Formula	Case	Theory	Mean Born effective charge on Al atoms [e]	Mean Born effective charge on Zr atoms [e]	Mean Born effective charge on O atoms [e]
monoclinic (P21/c) ZrO2 with Al on 12.5% of the cation sites and compensating vacancies on 3.12% of the O sites	clamped to the polar phase's (111) plane at +2% biaxial strain, in its own lowest orientation, one quasi-random Zr28Al4O62 cell	r2SCAN+rVV10	3.40	5.20	-2.57